* CrFeIr4Ge2 [R-3m, No. 166]: DFT (PBEsol) formation energy per atom 0.00 eV atom⁻¹
* NdMnB4 [Pbam, No. 55]: DFT (PBE) formation energy per atom -0.51 eV atom⁻¹